Calculated properties

- α-Ti (P63/mmc), +3.6% shear strain between [0001] and [1-100]: MEAM (force field) frequency of the lowest Γ-point optical mode (negative values denote imaginary frequencies) 170.0 1/cm